DFT results

With HSE06 on r2SCAN geometries, we obtain for a Ga atom (bonded to 4 O; 3.97 Å from the defect) at an O vacancy (charge 0; the missing O was bonded to 1 In, 1 Ga and 1 Zn; nearest metals Zn at 2.2 Å, In at 2.2 Å, Ga at 2.6 Å, Zn at 3.2 Å and Zn at 3.3 Å) in underdense amorphous InGaZnO4 of density 5.53 g/cm³ (remark: such values missed their lab check; a learned potential made the glass; it may ionize in a larger cell) a ⁷¹Ga quadrupolar coupling constant C_Q of 18.2 MHz.